DFT results

| crystal | method | remark | n-type SBH [eV] | p-type SBH [eV] |
|---|---|---|---|---|
| CoAs on ZnO(0001) | r2SCAN with HSE06 band edges | this method failed its lab check | -0.24 | 2.74 |